When the zirconium titanium telluride ZrTi₂Te₆ [P-31m, #162] is calculated with LDA, the density of states within about 0.2 eV of the Fermi energy is 0.455 states/eV per atom. When the lithium barium arsenide Li₄BaAs₂ [R-3m, #166] is calculated with r²SCAN, the effective mass of electrons is 0.44 m₀.